DFT results

| Formula | Space group | Functional | Remark | Result |
|---|---|---|---|---|
| BaMnMo2O8 | R-3 | r²SCAN+U | - | Curie-Weiss temperature θ_CW -16 K |
| Ga2In3Mg4 | C2/m | r²SCAN | - | NN Ga–Ga separation 2.50 Å; distance between the nearest indium and gallium atoms 2.77 Å; distance between the nearest magnesium and gallium atoms 2.81 Å; distance between the nearest magnesium and indium atoms 3.04 Å |
| AsRh2Sn | P21/c | r²SCAN | - | N(E_F) including spin-orbit coupling 0.18 per eV per atom |
| CdFO3Ta | P21/m | r²SCAN | - | electric field gradient V_zz at Cd -13.3 ×10²¹ V/m²; quadrupole asymmetry parameter for cadmium 0.70; electric field gradient V_zz at Ta 9.63 ×10²¹ V/m²; quadrupole asymmetry parameter for tantalum 0.15; Ta quadrupolar coupling constant C_Q (absolute value) 738 MHz; highest nuclear quadrupole resonance frequency of tantalum 158 MHz |
| BiIn2O8Te | Cmmm | r²SCAN | - | CIE L* 45; CIELAB a* -1; CIELAB b* -4; CIE 1976 a,b chroma 4 |
| MgSn2Y2 | P4/mbm | r²SCAN | metallic, and in good metals electrons carry most of the heat | B/G 1.42; speed of sound (longitudinal) 4.80 km/s; transverse sound velocity 2.90 km/s; average sound speed v_avg 3.20 km/s; characteristic Debye temperature Θ 320 K; theoretical minimum κ_L 0.66 W m-1 K-1 |
| Cs2AgCmI6 | Fm-3m | HSE | - | calculated bandgap energy 3.28 eV |
| GeIn3Pt4Y2 | P-4m2 | r²SCAN | - | unscreened Drude plasma energy 3.81 eV; lowest bare plasma energy over all polarisations 2.29 eV; energy of the lowest-lying plasmon 13.34 eV; negative of the ratio of the real to the imaginary part of the permittivity at 633 nm 0.43; total solar absorptance of an opaque surface 41 %; T_lum (film thickness 10 nm) 31 % |